DFT results

(111)/[1-10] symmetric tilt GB of rutile SnO2 | r2SCAN meta-GGA | nearest-neighbor O-O distance: 2.60 angstrom | minimum O-Sn distance: 2.01 angstrom | nearest-neighbor Sn-Sn distance: 3.08 angstrom
the (321) twin boundary in rutile TiO2 | r2SCAN meta-GGA (remark: may depend on the cell's size; a lower structure may exist; the boundary is a wide layer) | nearest-neighbor O-O distance: 2.46 angstrom | minimum O-Ti distance: 1.74 angstrom | nearest-neighbor Ti-Ti distance: 2.87 angstrom